Simulation summary

[HSE06+SOC] orthorhombic HgCd2O3 (Imm2), electrons: highest power factor over relaxation time (300 K) = 0.99 ×10¹⁰ W/(m K² s)
[r²SCAN] monoclinic AuGeP (C2): field gradient Vzz (Au) = 49.7 ×10²¹ V/m², field gradient's asymmetry (Au) = 0.10, quadrupole coupling size (Au) = 657 MHz, highest NQR line (Au) = 329 MHz
[HSE06+SOC] tetragonal ZnHfN2 (I41/amd), electrons: Seebeck coefficient at 600 K (doping 1e+18 per cm³) = -504 μV/K, Seebeck coefficient at 600 K (doping 1e+19 per cm³) = -309 μV/K, Seebeck coefficient at 600 K (doping 1e+20 per cm³) = -141 μV/K
[r2SCAN+SOC] orthorhombic Fe2CoB2 (Immm): magnetic anisotropy constant = 0.043 MJ/m³, magnetic anisotropy energy = 0.0039 meV per magnetic atom
[r2SCAN+rVV10] Fm-3m PbS(110) on Pn-3m Cu2O(110): interface dipole = -0.52 eV
[r2SCAN+SOC] tetragonal Nb5Mn4Fe (P4/mmm): magnetic anisotropy constant = 0.17 MJ/m³, magnetic anisotropy energy = 0.16 meV per magnetic atom
[r2SCAN with HSE06 band edges] AgSnO(PO4) (C2/c), Al on Sn's site, in equilibrium with the phases into which the crystal would decompose (remark: further charges may be stable): formation energy with Fermi level in mid gap = 0.71 eV
[r2SCAN+SOC] Sc4Co2RuSn (R-3m): orbital moments (spins along c, Ru) = 0.013 μB, orbital moments (spins along a, Ru) = 0.016 μB
[r2SCAN+rVV10] cubic cadmium selenide (110)/cubic cadmium sulfide (110): shortest distance across = 2.53 Å, interface dipole = 0.00 eV
[HSE06+SOC] trigonal ordered Mg0.8Cd0.2Te (P3m1), electrons: Seebeck coefficient at 900 K (doping 1e+18 per cm³) = -400 μV/K, Seebeck coefficient at 900 K (doping 1e+19 per cm³) = -204 μV/K, Seebeck coefficient at 900 K (doping 1e+20 per cm³) = -75 μV/K
[r²SCAN] Cd2SeTe(001) covered by niobium nitride: interface energy = 0.89 J/m²
[r²SCAN] CaH2P2O7 (C2/c), at 300 K: frequency below which heat is carried (90%) = 144 cm-1
[r2SCAN+rVV10] Bi(0001) on V-ended V2AlC(0001) (211 MAX structure): work of adhesion (at most twice the metal's surface energy) = 0.51 J/m²
[r²SCAN] CdZnTe2(001) covered by niobium nitride: interface energy = 0.99 J/m²
[r2SCAN+rVV10] orthorhombic Ag2CdSnSe2S2 (Fmm2): rms displacement along one axis at 298 K (Ag) = 0.233 Å, rms displacement along one axis at 298 K (Cd) = 0.162 Å, rms displacement along one axis at 298 K (Sn) = 0.121 Å, rms displacement along one axis at 298 K (Se) = 0.164 Å, rms displacement along one axis at 298 K (S) = 0.149 Å
[r2SCAN+U] SmVO3 (P21/c) (remark: 4f levels left out; 4f moments left out): gap slope with pressure = -3.7 meV/GPa, computed gap slope with log volume = 0.72 eV, computed least direct gap slope with log volume = 0.75 eV, log moment slope with log volume = 0.28, hydrostatic bulk modulus = 196 GPa